Computed values

With r²SCAN, we obtain for the (11-22) surface of La3InTh2N4 (P63/mmc) a WF of 2.4 eV.

With r²SCAN, we obtain for the (01-12) surface of Co7Ge2 (P-3m1) a WF of 4.5 eV.